Simulation summary

Crystal  System  Functional  Remark  Result
gas-phase reaction Ru(CH2CHCH2)2(cod) → Ru(cyclo[CH2CH2CHCHCH2CHCHCH])(CH2CHCH2) + CH3CHCH2  cod: 1,5-cyclooctadiene  rev-vdW-DF2//PBE0-D3(BJ)  not checked against measurements  heat of reaction, ΔH, at 298 K 124.4 kJ/mol
CH2C(O)O on Ru(10-11)  -  r2SCAN+rVV10//rev-vdW-DF2  the same calculation in rev-vdW-DF2 missed its lab check  energy of formation from CH4(g), H2O(g) and H2(g) 1.40 eV
reactant complex of the gas-phase ligand exchange Ru(C2H5)Cp(CO)2 + AlH(CH3)2 → RuHCp(CO)2 + Al(C2H5)(CH3)2  in the singlet electronic state  ωB97M-V//ωB97X-D3(BJ)  not checked against measurements  enthalpy change from the free reactants at 298 K -20.8 kJ/mol
t-HfO2:Sr (P42/nmc) with 3.12% Sr on the cation sublattice and 1.56% charge-compensating V_O on the O sublattice  epitaxially strained to the (111) plane of the polar phase at +3% biaxial strain, in its own lowest-energy orientation, single Hf31SrO63 SQS  HSE06 on r2SCAN+rVV10 geometries  the same calculation in r2SCAN+rVV10 missed its lab check; the tetragonal cell is distorted, and is tetragonal only on average  relative energy (polar Pca2_1 film = 0) 15.4 meV per formula unit